First-principles data

trigonal RhNbBaO6 (11-20) surface (P312), 7.9 Å thick film
functional: PBEsol+DMFT
remark: doubtful: differences from other cells or methods may come from unequal k-meshes, smearings or other settings
calculated energy band gap: 0.0 eV

cubic FeTa (110) surface (Pm-3m), 6.4 Å thick film
functional: HISS
calculated energy band gap: 0.0 eV